DFT results

compound, space group, case, functional, remark, result
FeRh5Pt4, P4/mmm, "Ni substituting for Pt (site 2 of 2), 12.5% Ni", DFT-PBEsol, not the ground state, density of states within about 0.4 eV of the Fermi energy 1.468 states/eV per atom; spin polarization ratio near the Fermi energy 1.17 %; total spin moment per cell 5.761 μB; largest on-site spin moment 2.384 μB
AuZr₃Hf₃Sb₂ (101̄0), P6̄2m, film thickness 6.7 Å, hybrid DFT (HSE06), doubtful: it includes the strain energy of another functional's geometry, surface energy per unit area 1.85 J m⁻²
HgRhF6, R-3, -, r2SCAN+D3(BJ)-ATM, -, calculated largest energy gap near the Fermi level 1.500 eV; calculated highest occupied to lowest unoccupied eigenvalue gap 0.257 eV
Mn₆ScGe₆, P6/mmm, "silicon-on-germanium substitution (Si_Ge) (site 3 of 3), 1 in every 18 substituted", hybrid DFT (HSE06), doubtful: it includes the strain energy of another functional's geometry, ΔE_sub -0.06 eV